Compound; Symmetry; Method; Bulk modulus K under hydrostatic loading [GPa]
Cu2GaBS4; I-4, no. 82; r²SCAN+rVV10, under hydrostatic pressure; 105